Within r2SCAN meta-GGA, tetragonal MgMn2As2 [P-4m2, No. 115] is found to have a net magnetic moment of 0.00 μB per atom. Within rev-vdW-DF2, As2SeS2 [C2] is found to have a net magnetic moment of 0.00 μB per atom. rhombohedral Ag2PtCl6 (silver chloroplatinate) [R-3, No. 148] was studied in r2SCAN+rVV10, where its net magnetic moment equals 0.00 μB per atom. Within DFT (PBE), monoclinic Be4P2O5F8 [C2, No. 5] is found to have a net magnetic moment of 0.00 μB per atom.